Relaxed structures from a DFT study of Ni(CH2CHCH)Cp adsorbed on Al-terminated Ni2Al3(10-11)

They can include metastable forms and reference structures, such as a clean host or a free molecule. Learned potentials proposed many of the starting structures, and made any amorphous part.

A slab (Al60C8H9Ni31), relaxed in rev-vdW-DF2 with the first 50 atoms held:
108
Lattice="11.7163 0 0 -5.5533 10.3166 0 0 0 25" pbc="T T F"
Al 5.361 1.13 6
Al 1.908 3.193 6
Al -1.546 5.256 6
Al 6.716 7.32 6
Al 3.262 9.383 6
Al 2.685 0.572 6.107
Al 8.154 1.882 6.054
Al -0.769 2.635 6.107
Al 4.7 3.946 6.054
Al 7.493 4.698 6.107
Al 1.246 6.009 6.054
Al 4.039 6.762 6.107
Al -2.208 8.072 6.054
Al 0.585 8.825 6.107
Al 6.055 10.136 6.054
Ni 9.837 0.777 7.418
Ni 6.383 2.841 7.418
Ni 2.929 4.904 7.418
Ni -0.524 6.967 7.418
Ni -3.978 9.031 7.418
Ni 7.162 0.221 7.528
Ni 3.708 2.284 7.528
Ni 0.254 4.348 7.528
Ni -3.2 6.411 7.528
Ni 5.063 8.474 7.528
Al 2.598 0.427 8.839
Al -0.856 2.49 8.839
Al 7.407 4.553 8.839
Al 3.953 6.617 8.839
Al 0.499 8.68 8.839
Al 5.391 1.179 8.892
Al 8.184 1.932 8.946
Al 1.937 3.243 8.892
Al 4.73 3.995 8.946
Al -1.517 5.306 8.892
Al 1.276 6.059 8.946
Al 6.746 7.369 8.892
Al -2.178 8.122 8.946
Al 3.292 9.433 8.892
Al 6.085 10.185 8.946
Ni 7.074 0.074 10.257
Ni 3.62 2.138 10.257
Ni 0.166 4.201 10.257
Ni -3.287 6.264 10.257
Ni 4.975 8.328 10.257
Ni 0.945 1.582 10.366
Ni 9.207 3.645 10.366
Ni 5.753 5.708 10.366
Ni 2.299 7.771 10.366
Ni -1.155 9.835 10.366
Al 4.661 3.869 11.65
Al -2.247 7.992 11.646
Al 5.992 10.056 11.639
Al 2.606 0.438 11.693
Al 8.085 1.776 11.703
Al -0.825 2.538 11.747
Al 7.41 4.551 11.69
Al 1.182 5.897 11.715
Al 3.96 6.626 11.686
Al 0.51 8.708 11.715
Al 3.321 9.468 11.742
Al 5.408 1.233 11.765
Al 1.991 3.283 11.755
Al -1.509 5.366 11.763
Al 6.773 7.412 11.78
Ni 9.837 0.862 13.234
Ni 0.843 1.399 13.156
Ni 9.123 3.45 13.169
Ni 5.666 5.54 13.202
Ni 2.185 7.596 13.18
Ni -1.279 9.676 13.184
Ni 6.454 2.938 13.302
Ni 2.983 5.032 13.258
Ni -0.42 7.043 13.282
Ni -3.906 9.122 13.285
Al 2.744 0.752 14.421
Al 5.413 1.109 14.448
Al 1.746 3.324 14.415
Al 4.489 3.657 14.4
Al 7.638 4.838 14.386
Al -1.313 5.115 14.419
Al 4.1 6.885 14.407
Al -2.335 7.726 14.396
Al 3.169 9.44 14.412
Al 5.871 9.884 14.399
Al 6.724 7.325 14.49
Al 0.577 8.88 14.471
Al -0.798 2.454 14.617
Al 8.086 1.817 14.746
Al 1.268 5.961 14.843
Ni 0.102 4.048 16.033
C -0.668 2.254 16.69
C 8.498 2.273 16.734
H 8.446 3.376 16.715
C 1.707 6.499 16.906
H 1.747 7.592 16.926
H 0.189 1.683 17.086
C 9.826 1.786 17.117
H 3.878 5.954 17.166
C 2.829 5.683 17.302
C 0.511 5.758 17.343
H 7.697 1.878 17.373
H -0.473 6.218 17.455
H 9.822 0.885 17.751
C 2.371 4.503 17.868
C 0.935 4.547 17.953
H 2.994 3.681 18.219
H 0.325 3.898 18.576

A slab (Al60C8H9Ni31), relaxed in rev-vdW-DF2 with the first 50 atoms held:
108
Lattice="11.7163 0 0 -5.5533 10.3166 0 0 0 25" pbc="T T F"
Al 5.361 1.13 6
Al 1.908 3.193 6
Al -1.546 5.256 6
Al 6.716 7.32 6
Al 3.262 9.383 6
Al 2.685 0.572 6.107
Al 8.154 1.882 6.054
Al -0.769 2.635 6.107
Al 4.7 3.946 6.054
Al 7.493 4.698 6.107
Al 1.246 6.009 6.054
Al 4.039 6.762 6.107
Al -2.208 8.072 6.054
Al 0.585 8.825 6.107
Al 6.055 10.136 6.054
Ni 9.837 0.777 7.418
Ni 6.383 2.841 7.418
Ni 2.929 4.904 7.418
Ni -0.524 6.967 7.418
Ni -3.978 9.031 7.418
Ni 7.162 0.221 7.528
Ni 3.708 2.284 7.528
Ni 0.254 4.348 7.528
Ni -3.2 6.411 7.528
Ni 5.063 8.474 7.528
Al 2.598 0.427 8.839
Al -0.856 2.49 8.839
Al 7.407 4.553 8.839
Al 3.953 6.617 8.839
Al 0.499 8.68 8.839
Al 5.391 1.179 8.892
Al 8.184 1.932 8.946
Al 1.937 3.243 8.892
Al 4.73 3.995 8.946
Al -1.517 5.306 8.892
Al 1.276 6.059 8.946
Al 6.746 7.369 8.892
Al -2.178 8.122 8.946
Al 3.292 9.433 8.892
Al 6.085 10.185 8.946
Ni 7.074 0.074 10.257
Ni 3.62 2.138 10.257
Ni 0.166 4.201 10.257
Ni -3.287 6.264 10.257
Ni 4.975 8.328 10.257
Ni 0.945 1.582 10.366
Ni 9.207 3.645 10.366
Ni 5.753 5.708 10.366
Ni 2.299 7.771 10.366
Ni -1.155 9.835 10.366
Al 1.191 5.936 11.633
Al -2.269 7.982 11.618
Al 6.018 10.062 11.642
Al 5.421 1.256 11.706
Al 8.106 1.768 11.713
Al -0.837 2.493 11.701
Al 4.656 3.872 11.654
Al 7.421 4.576 11.701
Al 3.955 6.639 11.704
Al 2.622 0.491 11.758
Al 1.952 3.304 11.76
Al -1.498 5.332 11.76
Al 6.763 7.408 11.775
Al 0.537 8.737 11.752
Al 3.342 9.463 11.779
Ni -1.279 9.653 13.094
Ni 9.108 3.455 13.213
Ni 5.628 5.55 13.21
Ni -0.486 7.011 13.219
Ni 2.144 7.592 13.234
Ni 9.876 0.896 13.25
Ni 0.885 1.356 13.276
Ni 6.501 2.935 13.261
Ni 3.014 4.995 13.257
Ni -3.952 9.113 13.253
Al 5.542 1.033 14.323
Al -0.673 2.702 14.43
Al 2.017 3.111 14.436
Al 4.598 3.631 14.424
Al 7.526 4.789 14.443
Al 1.082 5.67 14.389
Al 4.064 6.937 14.438
Al -2.364 7.812 14.389
Al 5.794 9.83 14.392
Al -1.561 5.239 14.462
Al 6.703 7.321 14.484
Al 3.032 9.519 14.455
Al 0.376 8.718 14.618
Al 2.78 0.446 14.662
Al 8.154 1.825 14.82
Ni 1.34 10.31 15.977
C 3.304 0.22 16.665
C -0.105 9.12 16.69
H 3.858 1.151 16.863
H -0.976 2.191 17.02
C 8.496 2.321 17.032
H 8.333 3.402 17.019
C -1.442 9.345 16.967
H 2.366 0.236 17.243
C 9.778 1.705 17.202
H 0.264 8.203 17.191
C 7.507 1.367 17.514
H -1.974 8.562 17.533
C 9.595 0.397 17.653
H 6.49 1.631 17.808
H 4.827 9.981 17.833
C 8.2 0.18 17.864
H 2.211 9.629 18.358

A slab (Al60C8H9Ni31), relaxed in rev-vdW-DF2 with the first 50 atoms held:
108
Lattice="11.7163 0 0 -5.5533 10.3166 0 0 0 25" pbc="T T F"
Al 5.361 1.13 6
Al 1.908 3.193 6
Al -1.546 5.256 6
Al 6.716 7.32 6
Al 3.262 9.383 6
Al 2.685 0.572 6.107
Al 8.154 1.882 6.054
Al -0.769 2.635 6.107
Al 4.7 3.946 6.054
Al 7.493 4.698 6.107
Al 1.246 6.009 6.054
Al 4.039 6.762 6.107
Al -2.208 8.072 6.054
Al 0.585 8.825 6.107
Al 6.055 10.136 6.054
Ni 9.837 0.777 7.418
Ni 6.383 2.841 7.418
Ni 2.929 4.904 7.418
Ni -0.524 6.967 7.418
Ni -3.978 9.031 7.418
Ni 7.162 0.221 7.528
Ni 3.708 2.284 7.528
Ni 0.254 4.348 7.528
Ni -3.2 6.411 7.528
Ni 5.063 8.474 7.528
Al 2.598 0.427 8.839
Al -0.856 2.49 8.839
Al 7.407 4.553 8.839
Al 3.953 6.617 8.839
Al 0.499 8.68 8.839
Al 5.391 1.179 8.892
Al 8.184 1.932 8.946
Al 1.937 3.243 8.892
Al 4.73 3.995 8.946
Al -1.517 5.306 8.892
Al 1.276 6.059 8.946
Al 6.746 7.369 8.892
Al -2.178 8.122 8.946
Al 3.292 9.433 8.892
Al 6.085 10.185 8.946
Ni 7.074 0.074 10.257
Ni 3.62 2.138 10.257
Ni 0.166 4.201 10.257
Ni -3.287 6.264 10.257
Ni 4.975 8.328 10.257
Ni 0.945 1.582 10.366
Ni 9.207 3.645 10.366
Ni 5.753 5.708 10.366
Ni 2.299 7.771 10.366
Ni -1.155 9.835 10.366
Al 8.101 1.819 11.641
Al 1.221 5.932 11.637
Al 2.622 0.469 11.723
Al 5.439 1.215 11.739
Al -0.853 2.501 11.7
Al 4.634 3.84 11.715
Al 6.779 7.427 11.729
Al -2.268 7.977 11.686
Al 0.517 8.692 11.709
Al 3.304 9.505 11.742
Al 6.006 10.041 11.681
Al 1.944 3.3 11.753
Al 7.441 4.61 11.762
Al -1.461 5.342 11.754
Al 3.979 6.672 11.76
Ni 0.844 1.403 13.201
Ni 6.413 2.93 13.25
Ni 9.083 3.458 13.215
Ni 5.644 5.541 13.155
Ni 2.195 7.56 13.235
Ni -3.917 9.127 13.175
Ni -1.255 9.664 13.174
Ni 9.909 0.887 13.274
Ni 3.008 4.973 13.266
Ni -0.467 7.074 13.271
Al 5.223 1.205 14.382
Al 7.942 1.556 14.391
Al -0.662 2.803 14.411
Al 2.077 3.096 14.404
Al -1.677 5.328 14.417
Al 1.024 5.62 14.364
Al 6.819 7.392 14.393
Al 0.662 8.964 14.43
Al 3.345 9.335 14.395
Al 2.642 0.485 14.587
Al 7.474 4.696 14.588
Al 4.041 6.764 14.619
Al -2.266 7.971 14.621
Al 5.978 9.97 14.593
Al 4.687 3.868 14.765
Ni 5.889 5.948 15.877
H 3.027 5.944 16.517
C 7.092 7.885 16.534
C -3.089 8.153 16.535
C 6.447 9.283 16.582
C 5.197 4.147 16.678
C -2.959 9.599 16.839
C 4.013 6.322 16.854
C -4.2 10.21 16.911
H 5.503 9.386 17.132
H -2.021 10.078 17.131
H 1.196 0.943 17.174
H 5.853 3.415 17.171
H -2.516 7.487 17.199
C 4.851 5.272 17.444
H 6.808 7.279 17.415
H 3.89 7.232 17.452
H 5.232 5.412 18.464

A slab (Al60C8H9Ni31), relaxed in rev-vdW-DF2 with the first 50 atoms held:
108
Lattice="11.7163 0 0 -5.5533 10.3166 0 0 0 25" pbc="T T F"
Al 5.361 1.13 6
Al 1.908 3.193 6
Al -1.546 5.256 6
Al 6.716 7.32 6
Al 3.262 9.383 6
Al 2.685 0.572 6.107
Al 8.154 1.882 6.054
Al -0.769 2.635 6.107
Al 4.7 3.946 6.054
Al 7.493 4.698 6.107
Al 1.246 6.009 6.054
Al 4.039 6.762 6.107
Al -2.208 8.072 6.054
Al 0.585 8.825 6.107
Al 6.055 10.136 6.054
Ni 9.837 0.777 7.418
Ni 6.383 2.841 7.418
Ni 2.929 4.904 7.418
Ni -0.524 6.967 7.418
Ni -3.978 9.031 7.418
Ni 7.162 0.221 7.528
Ni 3.708 2.284 7.528
Ni 0.254 4.348 7.528
Ni -3.2 6.411 7.528
Ni 5.063 8.474 7.528
Al 2.598 0.427 8.839
Al -0.856 2.49 8.839
Al 7.407 4.553 8.839
Al 3.953 6.617 8.839
Al 0.499 8.68 8.839
Al 5.391 1.179 8.892
Al 8.184 1.932 8.946
Al 1.937 3.243 8.892
Al 4.73 3.995 8.946
Al -1.517 5.306 8.892
Al 1.276 6.059 8.946
Al 6.746 7.369 8.892
Al -2.178 8.122 8.946
Al 3.292 9.433 8.892
Al 6.085 10.185 8.946
Ni 7.074 0.074 10.257
Ni 3.62 2.138 10.257
Ni 0.166 4.201 10.257
Ni -3.287 6.264 10.257
Ni 4.975 8.328 10.257
Ni 0.945 1.582 10.366
Ni 9.207 3.645 10.366
Ni 5.753 5.708 10.366
Ni 2.299 7.771 10.366
Ni -1.155 9.835 10.366
Al 4.659 3.857 11.638
Al 1.188 5.93 11.633
Al 6 10.066 11.642
Al 2.613 0.457 11.723
Al 8.102 1.771 11.71
Al -0.839 2.493 11.713
Al 7.426 4.588 11.701
Al 3.958 6.625 11.684
Al 6.761 7.428 11.734
Al -2.267 7.976 11.679
Al 0.522 8.724 11.743
Al 5.415 1.231 11.763
Al 1.954 3.288 11.769
Al -1.482 5.345 11.76
Al 3.321 9.46 11.811
Ni 0.873 1.381 13.237
Ni 6.479 2.942 13.221
Ni 9.117 3.49 13.165
Ni 5.632 5.545 13.162
Ni 2.188 7.572 13.163
Ni -3.931 9.112 13.227
Ni -1.267 9.662 13.174
Ni 9.864 0.888 13.304
Ni 3.003 4.979 13.256
Ni -0.5 7.054 13.289
Al 5.513 1.071 14.434
Al -0.692 2.735 14.448
Al 4.594 3.641 14.404
Al 1.073 5.694 14.386
Al 4.085 6.885 14.413
Al 6.742 7.296 14.399
Al 5.856 9.837 14.377
Al 1.977 3.135 14.462
Al 7.489 4.751 14.467
Al -1.625 5.294 14.452
Al 0.573 8.785 14.536
Al 2.762 0.545 14.575
Al -2.311 7.971 14.607
Al 3.137 9.435 14.562
Al 8.152 1.909 14.747
Ni 7.072 0.066 15.978
C 7.731 1.944 16.691
H 4.15 10.184 16.722
C -2.55 8.618 16.775
C -2.806 10.058 16.808
H 1.749 0.173 16.922
H -3.332 7.871 16.926
H 7.053 2.727 17.063
C 3.944 0.363 17.239
C -1.199 8.432 17.173
C 3.184 10.048 17.222
H -0.705 7.467 17.289
H 4.081 1.433 17.387
C -0.615 9.692 17.414
C 8.011 0.915 17.605
H 0.393 9.854 17.807
H 3.195 9.206 17.921
H 7.516 0.916 18.588
